Computed values

Formula & Space group & Method & Remark & Electron effective mass m* [mₑ] \\
\hline
C$_5$H$_8$F$_4$N$_2$O & #15 & r²SCAN+rVV10 & doubtful & 2.80 \\